Simulation summary

Compound; Space group; System; Functional; Remark; Result; measured
Cd3Hg3S3Te2Se; P31m; -; RPBE; -; bulk modulus B 40 GPa; -
BaSrZr2O6; I-42m; (100) surface, 11.6 Å film; DFT (PBEsol); -; surface energy per unit area 1.17 J/m^2; -
Zr3Cd; Pm-3m; -; PET-OMat-S (machine-learned potential); -; E_form -0.09 eV per atom; -
ordered Zr₀.₅Ti₀.₅Se₂; P2/m, #10; neutral native Ti interstitial (Tiᵢ), 24-site supercell, all Δμ = 0 relative to the elemental phases; rev-vdW-DF2; doubtful: it includes the strain energy of another functional's geometry; energy of formation -1.63 eV; -
NbTiO4; I-4m2; -; SevenNet-0 (machine-learned potential); -; volume 12.7 Å^3/atom; -
ZrTi2N3; I4/mmm; neutral N vacancy (next to 2 Ti and 4 Zr), 30-atom cell, from the pure elements; DFT (PBE); -; energy of formation 2.76 eV; -
(10-10)-oriented WN surface; P6₃mc, #186; film thickness 10.1 Å; r2SCAN meta-GGA; -; density of states within about 0.4 eV of the Fermi energy 0.580 states/eV per atom; -
La₂SOTe; I-4m2, #119; -; HSE06+D3(BJ); -; calculated band-gap energy 2.44 eV; -
(100)-oriented HfWO₄ surface; P2₁, #4; film thickness 9.8 Å; PW91; -; CBM depth below vacuum 4.47 eV; -
Pd₅Ni; P-3m1, #164; -; DFT (PBE); -; "length of lattice vector a 2.766 Å; c 13.33 Å"; -
Ti₂ZrNbGe₂Si₆; C222, #21; -; PET-MAD-S 1.6 (machine-learned potential); -; volume 15.2 Å^3/atom; -
HfTi₂NbN₄; P3m1, #156; substitutional Bi on the Ti site (Bi_Ti) (site 1 of 2), 1-in-8 replacement; WC; -; density of states within about 0.4 eV of the Fermi energy 0.407 states/eV per atom; -
BaSrCuO₃; C2/m, #12; -; MACE-MPA-0 (machine-learned potential); -; volume 16.2 Å^3/atom; -
Ta₂NbC₃; P-3m1, #164; -; PET-MAD-S 1.6 (machine-learned potential); -; volume 11.2 Å^3/atom; -
Co; -; (111) slab, around 10 angstroms thick, outermost cobalt swapped out for iron; DFT-LDA; -; "DOS at the Fermi level 1.370 states/eV per atom; degree of spin polarisation around EF -38.02 %; highest spin magnetic moment among all atomic sites 2.072 Bohr magnetons"; -
(11-20)-oriented ordered ZnSe₀.₈Te₀.₂ surface; R3m, #160; film thickness 6.0 Å; PET-OMat-S (machine-learned potential); -; surface energy per unit area 0.29 J/m^2; -
fluorite CdF2; Fm-3m; (110) surface, 7.7 Å film; DFT (PBE); -; calculated band-gap energy 2.77 eV; bulk CdF2 (Fm-3m): band gap = 8.0 eV (approximate value)
WMo₅; P2/m, #10; -; DFT-LDA; -; density of states within about 0.2 eV of the Fermi energy 0.590 states/eV per atom; -
(110)-oriented WGeSi surface; I4mm, #107; film thickness 4.6 Å; DFT (PBE); -; surface energy per unit area 1.87 J/m^2; -
ordered Zr₀.₅Ti₀.₅PdSi₂; Pm, #6; -; DFT (PBEsol); -; density of states within about 0.4 eV of the Fermi energy 0.451 states/eV per atom; -
ordered InAs₀.₂₅Sb₀.₇₅; Amm2, #38; substitutional Cd on the In site (Cd_In) (next to 2 As and 2 Sb), 25% Cd-doped; r2SCAN meta-GGA; -; "length of lattice vector a 4.548 Å; b-axis length 8.895 Å; c 13.10 Å; mean dopant-site bond length (CN = 4) 2.759 Å; volume change per atom -1.226 %"; -
WVS₄; P-6m2, #187; neutral S vacancy (Vac_S) (next to 3 V), 24 atoms per supercell; DFT-LDA; -; "density of states within about 0.4 eV of the Fermi energy 0.252 states/eV per atom; total spin moment ms of the cell 0.001 Bohr magnetons; highest spin magnetic moment among all atomic sites 0.000 Bohr magnetons"; -
(001)-oriented ordered Hf₀.₅Zr₀.₅N surface; I4₁/amd, #141; film thickness 9.0 Å; DFT (PBEsol); -; work function 2.24 eV; -
(100)-oriented Al₃Sn surface; I4/mmm, #139; film thickness 8.5 Å; DFT (PBE); -; density of states within about 0.2 eV of the Fermi energy 0.502 states/eV per atom; -